DFT results

[r2SCAN] amorphous Ga2O3, Ga atom (with a share of the trapped electrons; neighbours O at 1.86, 1.88 and 1.92 Å; nearest metal Ga at 2.41 Å; 4.73 Å from the defect) at interstitial H (charge -1; as a hydroxyl; nearest metals Ga at 2.4 Å, Ga at 2.5 Å, Ga at 2.5 Å, Ga at 2.6 Å and Ga at 2.9 Å) (remark: such values missed their lab check; a learned potential made the glass; metals trap two of the electrons, and in HSE06 such forms are almost never as stable as charge +1): ⁷¹Ga quadrupole coupling constant (C_Q) = 18.7 MHz, EFG asymmetry parameter η = 0.34
[LAK on r2SCAN geometries] amorphous In-Ga-Zn-O (In:Ga:Zn = 1:3:2), Ga atom (bonded to 4 O at 1.84 to 1.86 Å), pristine, quenched model 5 (remark: such values missed their lab check; a learned potential made the glass): ⁷¹Ga quadrupole coupling constant (C_Q) = -10.4 MHz
[r2SCAN with semicore states] amorphous In-Ga-Zn-O (In:Ga:Zn = 1:2:1), Ga atom (bonded to 4 O at 1.79 to 1.90 Å) (the higher in coupling of 2 such), pristine, quenched model 1 (remark: such values missed their lab check; a learned potential made the glass; the sign means little, as η is near 1): ⁷¹Ga quadrupole coupling constant (C_Q) = 33.6 MHz
[LAK on r2SCAN geometries] amorphous InGaZnO4, Ga atom (bonded to 5 O at 1.86 to 2.27 Å), defect-free, quenched sample 7 (remark: such values missed their lab check; a learned potential made the glass): ⁷¹Ga quadrupole coupling constant (C_Q) = 18.7 MHz
[HSE06 on r2SCAN geometries] non-crystalline Ga-Zn oxide of metal composition Ga:Zn = 5:1, Ga atom (bonded to 4 O and 1 H; to 4 O without the defect; 1.72 Å from the defect) at interstitial H (charge -1; as H on metal; nearest metals Zn at 1.7 Å, Ga at 1.7 Å, Zn at 3.1 Å, Ga at 3.2 Å and Zn at 3.2 Å) (remark: such values missed their lab check; a learned potential made the glass; usually not the lowest form at this charge; includes a lasting rearrangement of the glass): ⁷¹Ga quadrupole coupling constant (C_Q) = -13.3 MHz
[HSE06 on r2SCAN geometries] non-crystalline In-Ga oxide of metal composition In:Ga = 1:5, Ga atom (bonded to 4 O and 1 H; to 5 O without the defect; 1.75 Å from the defect) at an O vacancy holding one H (charge +1; as H on metal; the missing O was bonded to 3 Ga; nearest metals Ga at 1.8 Å, Ga at 1.8 Å, Ga at 2.2 Å, Ga at 3.5 Å and Ga at 3.9 Å) (remark: such values missed their lab check; a learned potential made the glass): ⁷¹Ga quadrupole coupling constant (C_Q) = -24.3 MHz
[LAK on r2SCAN geometries] non-crystalline In-Ga oxide of metal composition In:Ga = 1:2, Ga atom (bonded to 5 O at 1.87 to 1.96 Å), pristine, quenched model 2 (remark: such values missed their lab check; a learned potential made the glass): ⁷¹Ga quadrupole coupling constant (C_Q) = -10.9 MHz
[r2SCAN] amorphous In-Ga-Zn-O (In:Ga:Zn = 3:1:2), Ga atom (bonded to 5 O; 3.14 Å from the defect) at an O vacancy (charge 0; the missing O was bonded to 2 In and 1 Ga; nearest metals In at 1.7 Å, In at 2.3 Å, Ga at 2.4 Å, Ga at 3.1 Å and Zn at 3.5 Å) (remark: such values missed their lab check; a learned potential made the glass; it may ionize in a larger cell): ⁷¹Ga quadrupole coupling constant (C_Q) = -18.9 MHz, EFG asymmetry parameter η = 0.78
[r2SCAN with semicore states] amorphous In-Ga-Zn-O (In:Ga:Zn = 1:1:2), Ga atom (bonded to 4 O at 1.81 to 1.89 Å), pristine, quenched model 5 (remark: such values missed their lab check; a learned potential made the glass): ⁷¹Ga quadrupole coupling constant (C_Q) = -12.9 MHz
[r2SCAN] non-crystalline In-Ga oxide of metal composition In:Ga = 1:1, Ga atom (bonded to 6 O; 3.76 Å from the defect) at an O vacancy (charge 0; the missing O was bonded to 4 In; nearest metals In at 1.7 Å, In at 2.1 Å, In at 2.5 Å, In at 2.6 Å and Ga at 3.8 Å) (remark: such values missed their lab check; a learned potential made the glass; includes a lasting rearrangement of the glass): ⁷¹Ga quadrupole coupling constant (C_Q) = 14.9 MHz, EFG asymmetry parameter η = 0.03
[HSE06 on r2SCAN geometries] amorphous In-Ga-Zn-O (In:Ga:Zn = 2:2:1), Ga atom (with a share of the trapped electrons; neighbours O at 1.87, 1.89 and 1.90 Å; nearest metal In at 2.57 Å; 3.64 Å from the defect) at interstitial H (charge -1; as a hydroxyl; nearest metals Ga at 2.3 Å, In at 2.7 Å, Ga at 2.9 Å, In at 2.9 Å and Ga at 2.9 Å) (remark: such values missed their lab check; a learned potential made the glass; metals trap two of the electrons, and in HSE06 such forms are almost never as stable as charge +1): ⁷¹Ga quadrupole coupling constant (C_Q) = -22.1 MHz, EFG asymmetry parameter η = 0.47
[LAK on r2SCAN geometries] non-crystalline Ga-Zn oxide of metal composition Ga:Zn = 1:2, Ga atom (bonded to 4 O; 3.36 Å from the defect) at an O vacancy holding two H (charge +2; as one H on metal and a hydroxyl; the missing O was bonded to 1 Ga and 3 Zn; nearest metals Ga at 1.9 Å, Zn at 1.9 Å, Zn at 2.1 Å, Zn at 2.8 Å and Zn at 3.3 Å) (remark: such values missed their lab check; a learned potential made the glass): ⁷¹Ga quadrupole coupling constant (C_Q) = -7.9 MHz